Simulation summary

| Crystal | Case | Method | Remark | Result |
|---|---|---|---|---|
| amorphous Ta$_2$O$_5$ with a surface OH concentration of 4.7 per nm² | reaction O-H* + O-Ta(NMe2)4* → (O)2Ta(NMe2)3* + HNMe2 (later ligand exchange; following O-H* + Ta(NMe2)5 → O-Ta(NMe2)4* + HNMe2; the grafted Ta is bonded to one O and one OH of the surface), 1.27 nm² slab cell | r²SCAN+rVV10 | one patch of a glass that a learned potential made | d(H–N) at the TS (bond formed) 1.64 Å; TS bond length of the O–H bond that is cleaved 1.05 Å; TS bond length of the Ta–N bond that is cleaved 2.15 Å; lower bound on the magnitude of the imaginary frequency at the transition state 56 1/cm |
| Si(100)-(2×1), with one H on each dimer atom | reaction Si-H* + Fe(iPr-amd)2 → Si-Fe(iPr-amd)* + HiPr-amd (ligand exchange on a hydrogen-ended surface; iPr-amd = N,N'-diisopropylacetamidinato), 1.18 nm² cell | r²SCAN+rVV10 | crowded by its periodic images | d(H–N) at the TS (bond formed) 1.56 Å; d(Fe–Si) at the TS (bond formed) 2.85 Å; TS bond length of the Si–H bond that is cleaved 1.70 Å; transition-state interatomic distance of the Fe–N bond broken in the reaction, smaller of two values 1.97 Å; TS bond length of the longer of the two Fe–N bonds that are cleaved 2.91 Å; lower bound on the magnitude of the imaginary frequency at the transition state 936 1/cm |